Computed values

formula  symmetry  system  functional  result
Pd$_2$TaV  P4mm  -  vdW-DF3-opt1  DOS near E$_F$ (about ±0.2 eV) 0.892 states/eV per atom; Fermi velocity averaged over the Fermi surface 2.870 10⁵ m/s
CuMgPd$_2$  P4/mmm  -  PBEsol  incompressibility 142 GPa
CaNiSi$_3$  I4mm  -  PBEsol  lowest zone-center optical phonon frequency (negative if imaginary) 150.6 cm^-1; phonon contribution to the basal-plane electrical resistivity at room temperature 14.65 uOhm cm; phonon contribution to the c-axis resistivity at room temperature 25.17 uOhm cm; electron-phonon coupling constant λ 0.376; electronic MFP λ$_e$ (T = 300 K) 9.434 nm
CHf$_3$N$_3$Ti  Pm-3m  -  PBEsol+DMFT  maximum PM-phase persistent d-shell moment 0.222 μ_B; largest instantaneous d-shell magnetic moment 1.472 μ_B; quasiparticle mass renormalisation 1.185
Cd2ZnSe3  Cc  -  PBEsol  mean atomic volume 26.0 Å³ per atom
CsCN  Pmmn  -  optB88-vdW  electron band mass 0.74 m0
HfP$_2$Pd$_2$  P-3m1  -  MS-B86bl  mean atomic volume 16.2 Å³ per atom
MnO$_6$SnSr$_2$  I4/m  same cell size and shape as Sr$_2$TiSnO$_6$  PBEsol  lowest zone-center optical phonon frequency (negative if imaginary) -44.02 cm^-1